DFT results

LDA run on TiZr2O6 (titanium zirconium oxide) [#71], at 7.5 GPa finished: maximum first-shell Ti–neighbour separation r_max = 2.095 Å, dilatation ΔV/V = -2.570 %
PBEsol run on HfTiSi2 [P21/m], -2.4% uniaxial strain along [001] finished: maximum first-shell Ti–neighbour separation r_max = 2.805 Å, average lateral strain = 0.703 %